Calculated properties

With RPBE//rev-vdW-DF2, we obtain for the reaction Ir(CH2CHCHCH2)(Cp)* + O* → Ir(CH2CHCHCH2)* + cyclo[CH(O)CHCHCHCH]* on Ir(211) precovered with 7.7 O per nm² (surface cell area 1.82 nm²) (remark: the path's real top is probably higher; the clean surface's value is doubtful; the clean surface was searched harder than the layer; only an estimate, as no saddle converged; the clean surface's cell may differ in width; it binds differently on the clean surface) a transition-state destabilization relative to the clean surface, both energies referenced to the gas (positive = less stable) of 4.04 eV.
Calculations on I on S's site in stibnite Sb2S3 (space group Pnma) (on the 4c site with 3 Sb neighbours at a mean 2.63 Å) with DD-RSH-CAM (remark: this method missed its lab check) yield a transition level (+/-) above E_v of 1.40 eV and a transition level (+/-) below E_c of 0.41 eV.
Calculations on hydroxylated monoclinic ZrO2(001), with 7.5 bridging OH per nm², after replacing 7.5 OH per nm² by Cl (1.07 nm² cell) with r2SCAN+rVV10 yield a mean Bader charge per added chlorine atom bonded to 2 Zr of -0.68 e and a mean Cl-Zr bond length for added Cl bonded to 2 Zr of 2.634 angstrom.
With ωB97M(2) with measured sublimation enthalpies and rev-vdW-DF2's formation energy of the solid, we obtain for the reaction Co(iPr-amd)2(g) + 3 SiH2I2(g) → CoSi2(s) + 2 HiPr-amd(g) + SiI2(g) + 4 HI(g) (HiPr-amd: N,N'-diisopropylacetamidine, iPr-amd: N,N'-diisopropylacetamidinate) (remark: the same calculation in ωB97M-V missed its lab check) a ΔH_rxn(298 K) of 1.34 eV.
Calculations on RhCl(CO)2 on Rh(100) with detailed balance with unit sticking on rev-vdW-DF2 (remark: this method missed its lab check on binding energies; some starts fell apart, so it may be short-lived) yield a log10(k_des/s⁻¹) at 200 °C of -24.6, a log10(k_des/s⁻¹) at 300 °C of -17.2 and a log10(k_des/s⁻¹) at 400 °C of -12.1.
Calculations on interstitial H near the interface of ZrO2/SiO2 on Si(001) (1.4 Å into the amorphous ZrO2 from interface 3, the second interface of SiO2 with ZrO2, bonded to 1 O at charge +1, bonded to 2 Zr at charge -1) with TASK (remark: one site in one model; shallow levels aren't counted) yield a preferred charge state for a Fermi level at the Si valence-band edge of 1 e and a stable charge state at the Si CBM of -1 e.
With LAK on r2SCAN geometries, we obtain for a Ga atom (with a share of the trapped electrons; neighbours O at 1.89, 1.91 and 1.94 Å; nearest metal Zn at 2.56 Å; 1.51 Å from the defect) at an O vacancy with one H 2.1 Å away (charge -1; as H on metal; the missing O was bonded to 1 Ga and 2 Zn; the metals nearest to the vacant site are Ga at 1.5 Å, Zn at 1.6 Å, Zn at 1.9 Å, Ga at 3.3 Å and Zn at 3.4 Å) in amorphous In-Ga-Zn oxide (In:Ga:Zn = 1:1:4) (remark: such values missed their lab check; a learned potential made the glass; it may ionize in a larger cell; metals trap two of the electrons, and in HSE06 such forms are almost never as stable as charge +1) a ⁷¹Ga quadrupole coupling C_Q (eQV_zz/h) of -18.5 MHz and an electric field gradient asymmetry parameter of 0.47.
With HSE06 ΔSCF on r2SCAN+rVV10 geometries, we obtain for an O atom (bonded to C and Si) of intact adsorbed Si(OEt)4 on bare m-HfO2(-111) surface (adsorbate coverage of 0.76 per nm²) (remark: its lab check passed, but had no case like this) a binding energy E_b of the oxygen 1s level with respect to the vacuum level of the surface without adsorbates (calibrated to one measured line) of 537.33 eV and a ΔBE(O 1s) vs. the substrate peak of 1.85 eV.